Calculated properties

C₆H₈O₄Zn [P1̄, No. 2]
functional: r2SCAN+rVV10
O 2p electron count per atom (filled states): 4.8
occupied O 2p band center relative to the valence band maximum: -3.03 eV

KTlReCl6 [P-31c]
functional: r2SCAN+rVV10 shifted to the HSE06 gap
n(E ⊥ c) at 589 nm: 1.96
refractive index nc at 589 nm: 1.95

Sr6P3O [Cmc21]
functional: DFT-HSE06
computed Eg: 0.0 eV

RbZrVF7 [Cmcm]
functional: r2SCAN+U
computed Eg: 2.3 eV

CaZnIn5 [P4/mmm]
functional: DFT-r2SCAN
Drude plasma frequency: 7.02 eV
square root of the mean-square Fermi velocity: 11.1 ×10⁵ m/s
ρ0 × λ: 11.7 ×10⁻¹⁶ Ω m²
minimum unscreened plasma frequency: 6.54 eV
highest plasma frequency ωp in any direction: 7.25 eV
resistivity × MFP along the best axis: 11.2 ×10⁻¹⁶ Ω m²

VS₂F₅ [P1, No. 1]
functional: DFT-HSE06
computed Eg: 0.8 eV

Y₂Rh₃Ga [R3̄m, No. 166]
functional: DFT-r2SCAN
C11: 229 GPa
C12: 74.3 GPa
C13: 106 GPa
C33: 251 GPa
C44: 33.4 GPa
C14: 12.6 GPa

Ni₅B₃ [I4/mcm, No. 140]
functional: DFT-r2SCAN
product of resistivity and electron mean free path along the least favourable axis: 18.5 ×10⁻¹⁶ Ω m²